Task: estimate the PBE result for the (001) surface of Pt2Mo-type MoNi2 in Immm (3.8 Å film).
Answer: E_vac − E_F 5.12 eV

Q: What does PBE give for CrHfN3Nb(11-20) in P3m1, no. 156 (slab thickness = 4.8 Å) (remark: doubtful)?
A: The E_vac − E_F is 3.63 eV.

Q: What does r²SCAN give for ordered NbAs0.5P0.5(010) in Imm2, no. 44 (slab thickness = 6.9 Å)?
A: The E_vac − E_F is 4.71 eV.

Task: estimate the PBEsol result for ReRuTa2(110) in Fm-3m, no. 225 (slab thickness = 4.5 Å).
Answer: E_vac − E_F 4.49 eV

Q: What does PBE give for CoRh(11-20) in P-6m2, no. 187 (slab thickness = 4.0 Å)?
A: The E_vac − E_F is 4.48 eV.

Q: What does PBEsol+D3(BJ) give for a sheet of Zn2Sn2Se3Te3 in Cm (1 layer) (remark: doubtful)?
A: The E_vac − E_F is 4.70 eV.

Q: What does PBEsol give for a 2D slab of Hf3S2Se2Te2?
A: The E_vac − E_F is 4.95 eV.

Task: estimate the r²SCAN result for D022 vanadium trialuminide(100) in I4/mmm, no. 139 (slab thickness = 5.6 Å) (remark: doubtful).
Answer: E_vac − E_F 4.47 eV